Simulation summary

Crystal & Space group & System & Functional & Remark & A_iso(⁸⁹Y) [MHz] & Y-89 axial HFCC b (A∥ = a_iso + 2b) [MHz] \\
\hline
cubic yttrium sesquioxide & Ia3̄, No. 206 & Y-site Ni (NiY), charge 0, spin 1/2, on the Y site with 6 O at a mean 2.28 Å, about Ci symmetry, nucleus: Y with 6 O at 2.24 to 2.33 Å, 3.96 Å from the atom with the most spin, mean of 2 alike & PBEsol on HSE06 geometries & hardly checked against measurements for such a metal; the isotropic part lacks core polarization & -0.02 & 0.03 \\
rutile tin(IV) oxide & P4₂/mnm, No. 136 & Sn-site Y (YSn), charge 0, spin 1/2, about Cs symmetry, nucleus: Y with 6 O at 2.13 to 2.38 Å, part of the defect, 2.38 Å from the atom with the most spin & r2SCAN on HSE06 geometries & the isotropic part lacks core polarization & 4.12 & 0.20 \\
hafnium(IV) oxide & Pca2₁, No. 29 & H-Y pair (Hᵢ–Y_Hf), charge +1, spin 1/2, about C1 symmetry, nucleus: Y with 8 O at 2.14 to 3.06 Å and 1 H at 2.75 Å, part of the defect, 2.39 Å from the atom with the most spin & DD-PBE0 on HSE06 geometries & the electron may be partly the host's own; the isotropic part lacks core polarization & 1.21 & -0.55 \\